Compound; System; Functional; Remark; log10 of the forward rate constant from the adsorbed state (s⁻¹) at 250 °C
amorphous Si3N4 functionalized with fluorine at 4.3 atoms/nm² and NH at 4.3 groups/nm²; reaction Mo(CO)6 → MoC6O6* (in which the surface's Si-N bond parts), supercell area 1.16 nm², p_gas = 10 Pa; transition-state theory on optB88-vdW//r2SCAN+rVV10; "r2SCAN+rVV10 missed its lab check on sticking probabilities; its edge-sharing tetrahedra may be unusually reactive; one patch of a glass that a learned potential made; the slab has a lower form; with estimated vibrations"; -6.8
SiOCH model surface of methylated a-SiO2 (2.8 Si-CH3/nm², 1.4 OH/nm²); "reaction O-H* + Ru(chd)(CO)3 → O-Ru(CO)3(chd·H)* (Ru(chd)(CO)3 = tricarbonyl(1,3-cyclohexadiene)ruthenium) at a full inhibitor layer of bis(dimethylamino)dimethylsilane (bound by SiMe2(NMe2)2 + H* → SiC4H12N* + C2H7N; 0.7 per nm²), supercell area 1.45 nm², p_gas = 10 Pa"; transition-state theory on optB88-vdW//r2SCAN+rVV10; "not checked against measurements; from a constrained structure, not a true saddle; one patch of a glass that a learned potential made; the slab may have a lower form; with estimated vibrations"; -20.1